Relaxed structures from a DFT study of the gas-phase silylation Ni(acac)2 + SiH2Cl2 → Ni(SiHCl2)(acac) + Hacac; Hacac: acetylacetone (enol), acac: acetylacetonate

They can include metastable forms and fragments. Learned potentials proposed many of the starting structures.

A free molecule (5 C, 2 Cl, 8 H, 1 Ni, 2 O and 1 Si atoms, singlet), relaxed in ωB97X-D3(BJ):
19
pbc="F F F"
Ni 0.981 0.037 -1.429
C 0.332 -1.646 2.269
H 1.348 -1.502 2.668
H 0.259 -2.691 1.931
H -0.403 -1.467 3.064
C 0.134 -0.732 1.085
O 0.978 -0.915 0.14
C -0.903 0.208 1.096
H -1.546 0.248 1.975
C -1.164 1.104 0.04
C -2.308 2.082 0.151
H -3.006 1.911 -0.683
H -1.915 3.105 0.043
H -2.847 1.994 1.104
O -0.496 1.162 -1.036
Cl 1.493 0.816 -3.488
Si 2.598 -0.798 -2.573
H 4.029 -0.423 -2.647
Cl 2.438 -2.492 -3.711

A free molecule (5 C, 2 Cl, 8 H, 1 Ni, 2 O and 1 Si atoms, triplet), relaxed in ωB97X-D3(BJ):
19
pbc="F F F"
Ni 1.959 0.599 -0.113
C -1.521 0.843 -2.359
H -2.452 0.263 -2.336
H -1.096 0.823 -3.373
H -1.74 1.895 -2.117
C -0.494 0.329 -1.383
O 0.631 0.937 -1.415
C -0.814 -0.747 -0.537
H -1.819 -1.16 -0.615
C 0.07 -1.375 0.361
C -0.392 -2.574 1.148
H 0.306 -3.408 0.978
H -1.412 -2.884 0.887
H -0.348 -2.325 2.22
O 1.278 -1.021 0.578
Cl 0.118 2.247 2.255
Si 2.055 2.216 1.515
H 2.374 3.636 1.218
Cl 3.298 1.704 3.089

The reactants' complex (10 C, 2 Cl, 16 H, 1 Ni, 4 O and 1 Si atoms, triplet), relaxed in ωB97X-D3(BJ):
34
pbc="F F F"
Ni -0.034 0.767 -0.165
C -1.805 -1.934 2.556
H -2.724 -1.888 3.154
H -1.835 -2.817 1.9
H -0.939 -2.053 3.225
C -1.597 -0.7 1.708
O -0.556 -0.723 0.978
C -2.53 0.352 1.788
H -3.374 0.217 2.464
C -2.47 1.561 1.068
C -3.558 2.591 1.263
H -4.036 2.791 0.292
H -3.1 3.533 1.602
H -4.318 2.272 1.988
O -1.562 1.888 0.241
C -0.477 -0.838 -4.072
H -0.848 0.058 -4.594
H 0.201 -1.393 -4.733
H -1.353 -1.461 -3.832
C 0.183 -0.409 -2.782
O -0.558 0.228 -1.98
C 1.546 -0.732 -2.568
H 2.055 -1.302 -3.346
C 2.299 -0.346 -1.457
C 3.757 -0.727 -1.371
H 3.914 -1.349 -0.475
H 4.097 -1.28 -2.255
H 4.365 0.183 -1.251
O 1.855 0.336 -0.466
Cl 3.422 0.559 3.99
Si 2.727 0.53 2.049
H 2.229 -0.829 1.822
H 3.844 1.01 1.227
Cl 1.183 1.904 2.031

The reactants' complex (10 C, 2 Cl, 16 H, 1 Ni, 4 O and 1 Si atoms, triplet), relaxed in ωB97X-V:
34
pbc="F F F"
Ni -0.018 0.74 -0.155
C -1.827 -1.945 2.55
H -2.755 -1.901 3.137
H -1.85 -2.826 1.889
H -0.969 -2.071 3.231
C -1.607 -0.708 1.711
O -0.55 -0.724 1.002
C -2.544 0.343 1.772
H -3.405 0.209 2.43
C -2.459 1.554 1.056
C -3.541 2.594 1.226
H -3.997 2.797 0.244
H -3.081 3.534 1.572
H -4.32 2.284 1.936
O -1.527 1.873 0.252
C -0.52 -0.845 -4.054
H -0.909 0.054 -4.557
H 0.148 -1.388 -4.737
H -1.386 -1.478 -3.803
C 0.164 -0.428 -2.773
O -0.565 0.198 -1.949
C 1.533 -0.743 -2.586
H 2.037 -1.296 -3.381
C 2.295 -0.366 -1.476
C 3.76 -0.727 -1.415
H 3.94 -1.357 -0.528
H 4.099 -1.264 -2.311
H 4.356 0.192 -1.293
O 1.853 0.29 -0.467
Cl 3.482 0.672 4.073
Si 2.781 0.575 2.14
H 2.293 -0.795 1.935
H 3.881 1.034 1.28
Cl 1.212 1.919 2.049
